## Z-phase TaCrN
PET-OMat-S (machine-learned potential) results
lowest q = 0 optical phonon frequency ν_opt (minus sign if imaginary): 102.6 cm^-1

## Zr2NbSe2Te4 in P3m1
HSE06+D3(BJ) results
computed Eg: 0.0 eV

## CaTaN2 in I4_1/amd
DFT-LDA results
D(E) averaged from about 0.2 eV below to about 0.2 eV above EF: 0.308 states/eV per atom

## Sc5SbBi4 in I4/m
DFT (PBEsol) results
enthalpy of formation: -0.8 eV/atom

## AuNiIn2 in P3m1
PET-OMat-S (machine-learned potential) results
enthalpy of formation: 0.1 eV/atom

## MgZn2F6 in P-31m
DFT (PBEsol) results
computed lowest direct band-gap energy E_dir: 4.672 eV

## In3Ga3P2As4 in P3m1
HSE06 hybrid DFT results
computed Eg: 0.9 eV

## VMo5N3 in P3m1
r2SCAN meta-GGA results
mean atomic volume: 12 Å³/atom